DFT results

| compound | system | method | remark | result |
|---|---|---|---|---|
| O vacancy with added N near the interface of orthorhombic Hf0.5Zr0.5O2(100) on amorphous SiO2 | orthorhombic Hf0.5Zr0.5O2 side, distance to interface 1 = 0.3 Å | HISS | one site in one model; includes a wider rearrangement of the stack; the same calculation in HSE06 missed its lab check | E_t − E_V (+3/0, o-Hf0.5Zr0.5O2) 2.75 eV; E_t − E_V (+3/-1, o-Hf0.5Zr0.5O2) 2.77 eV |
| H atom in an interstitial position near the boundary between orthorhombic Hf0.5Zr0.5O2(100) and amorphous Al2O3 | site in a-Al2O3 at 2.5 Å from interface no. 2, bound to 1 O in the +1 state and to 2 Al in the -1 state | TASK | one site in one model; a metastable level in HSE06; the same calculation in HSE06 missed its lab check | E_t − E_V (0/-1, o-Hf0.5Zr0.5O2) 0.77 eV |